Computed values

With r2SCAN+rVV10, we obtain for CuSbSe₃ [Cmc2₁, No. 36] a V/N of 24.0 A^3/atom.
Calculations on CrRu₂Ge [P4/mmm, No. 123] with DFT-r2SCAN yield a V/N of 13.4 A^3/atom.
With DFT-r2SCAN, we obtain for Al₄Ir₂NiLa [R3̄m, No. 166] a V/N of 17.1 A^3/atom.
Calculations on Au₂MnI₄ [I4̄2m, No. 121] with r2SCAN+U+rVV10 yield a V/N of 34.6 A^3/atom.
Calculations on Au5Zn [C2/m] with DFT-r2SCAN yield a V/N of 17.0 A^3/atom.
Calculations on Pt₉CrHf₂ [P4/mmm, No. 123] with DFT-r2SCAN yield a V/N of 15.7 A^3/atom.
With r2SCAN+rVV10, we obtain for Tl3Dy3PaS8 [R-3m] a V/N of 27.5 A^3/atom.
With DFT-r2SCAN, we obtain for La12Co5Zn [Immm] a V/N of 27.5 A^3/atom.
With DFT-r2SCAN, we obtain for GaPt₈Pd₂ [C2/m, No. 12] a V/N of 15.1 A^3/atom.
Calculations on La₄Ca₃ [I4/mmm, No. 139] with DFT-r2SCAN yield a V/N of 40.5 A^3/atom.
With DFT-r2SCAN, we obtain for SnCoYLa₂ [P4/mmm, No. 123] a V/N of 28.3 A^3/atom.
With r2SCAN+rVV10, we obtain for MgAg₃Cl₈ [C2/m, No. 12] a V/N of 23.3 A^3/atom.
With DFT-r2SCAN, we obtain for Sn₃Ti₄Hf₂C₃ [C2/c, No. 15] a V/N of 15.7 A^3/atom.
Calculations on PtMg₂ [Pnma, No. 62] with DFT-r2SCAN yield a V/N of 18.1 A^3/atom.
With DFT-r2SCAN, we obtain for YScPdZn [P4mm] a V/N of 20.0 A^3/atom.
Calculations on Np₃FrO₉ [P1̄, No. 2] with r2SCAN+U yield a V/N of 17.9 A^3/atom.